Formula & System & Functional & Remark & Result \\
\hline
clean W(110) single-crystal surface & ordered monolayer of the phosphonic acid C4H11O3P (R-PO(OH)2 → RPO3* + H2, R = butyl), 3.54 × 10¹⁴ molecules/cm², 1 per cell & optB88-vdW on rev-vdW-DF2 geometries & not checked against measurements & energy of reaction per attached molecule starting from the unfunctionalised substrate and the gas (negative if downhill) -3.85 eV \\
bare (101) surface of anatase TiO$_{2}$ & ordered monolayer of the phosphonic acid C11H25O4P (R-PO(OH)2 → RPO3H* + H*, R = 11-hydroxyundecyl, H* on a surface anion), 5.17 × 10¹⁴ molecules/cm², 2 per cell & rev-vdW-DF2 & not checked against measurements; protons moved, so the layer isn't quite the equation's product & energy of reaction per attached molecule starting from the unfunctionalised substrate and the gas (negative if downhill) -2.86 eV; monolayer formation energy per unit area from the uncoated surface and the gas (negative if favourable) -14.8 eV/nm² \\
bare α-Al$_{2}$O$_{3}$(0001) slab & ordered monolayer of the alcohol C4H10O (R-OH → RO* + H*, R = butyl, H* on a surface anion), 5.11 × 10¹⁴ molecules/cm², 1 per cell & optB88-vdW on rev-vdW-DF2 geometries & not checked against measurements & energy of reaction per attached molecule starting from the unfunctionalised substrate and the gas (negative if downhill) -2.17 eV \\
bare Co(0001) & ordered monolayer of the carboxylic acid C3H6O2 (R-COOH → RCOO* + ½ H2, R = ethyl), 3.81 molecules per nm², 1 per cell & optB88-vdW on rev-vdW-DF2 geometries & not checked against measurements & energy of reaction per attached molecule starting from the unfunctionalised substrate and the gas (negative if downhill) -1.28 eV \\
clean Cu(111) single-crystal surface & ordered monolayer of the thiol C11H24S (R-SH → RS* + ½ H2, R = undecyl), 3.64 × 10¹⁴ molecules/cm², 1 per cell & rev-vdW-DF2 & not checked against measurements; without the metal adatoms that real thiolates bind & energy of reaction per attached molecule starting from the unfunctionalised substrate and the gas (negative if downhill) -2.00 eV; monolayer formation energy per unit area from the uncoated surface and the gas (negative if favourable) -7.3 eV/nm² \\
bare Mo(110) & ordered monolayer of the phosphonic acid C12H27O3P (R-PO(OH)2 → RPO3H* + ½ H2, R = dodecyl), 4.09 molecules per nm², 2 per cell & optB88-vdW on rev-vdW-DF2 geometries & not checked against measurements & energy of reaction per attached molecule starting from the unfunctionalised substrate and the gas (negative if downhill) -4.14 eV \\
clean Ru(0001) single-crystal surface & ordered monolayer of the carboxylic acid C13H23F3O2 (R-COOH → RCOO* + ½ H2, R = 12,12,12-trifluorododecyl), 4.54 × 10¹⁴ molecules/cm², 2 per cell & BEEF-vdW on rev-vdW-DF2 geometries & not checked against measurements & energy of reaction per attached molecule starting from the unfunctionalised substrate and the gas (negative if downhill) -1.82 eV; bare-substrate work function 5.23 eV \\
adsorbate-free monoclinic WO$_{3}$(001) surface & ordered monolayer of the carboxylic acid C12H24O2 (R-COOH → RCOO* + H*, R = undecyl, H* on a surface anion), 1.84 × 10¹⁴ molecules/cm², 1 per cell & rev-vdW-DF2 & not checked against measurements; protons moved, so the layer isn't quite the equation's product & energy of reaction per attached molecule starting from the unfunctionalised substrate and the gas (negative if downhill) -2.01 eV; monolayer formation energy per unit area from the uncoated surface and the gas (negative if favourable) -3.7 eV/nm² \\